compound & case & functional & remark & vacuum level at the polarization's positive face minus that at its negative face [eV] \\
\hline
free-standing (001) slab of polar orthorhombic (Pca21) ZrO2 with 8 cation layers & polar axis c, with 2 H2O taken up on each face and 1 × (H⁺ taken off on the positive face and H⁺ added on the negative face) per 27 Å² cell & HSE06 on r2SCAN+rVV10 geometries & not checked against measurements; sensitive to the arrangement of H & 0.82 \\
free-standing (111) slab of polar orthorhombic (Pca21) Hf0.5Zr0.5O2 with 8 cation layers & polar axis c, Hf and Zr in alternate planes, with 4 H2O taken up on each face and 1 × (H⁺ taken off on the positive face and H⁺ added on the negative face) per 45 Å² cell & PBEsol on r2SCAN+rVV10 geometries & not checked against measurements; some molecules are loosely bound and turn easily; sensitive to the arrangement of H & 1.19 \\
free-standing (011) slab of polar orthorhombic (Pca21) HfO2 with 8 cation layers & polar axis c, with 3 HF taken up on each face per 37 Å² cell & PBEsol on r2SCAN+rVV10 geometries & not checked against measurements; sensitive to the arrangement of H & -1.53 \\